{"compound": "amorphous GeS2 with one added Rh atom", "system": "electron chemical potential at midgap", "method": "HSE06 on r²SCAN geometries", "remark": "not checked against measurements; a learned potential made the glass; no lower charge was tried; the guest binds to a flaw of the glass in some cells", "charge state with the lowest formation energy [e]": -1}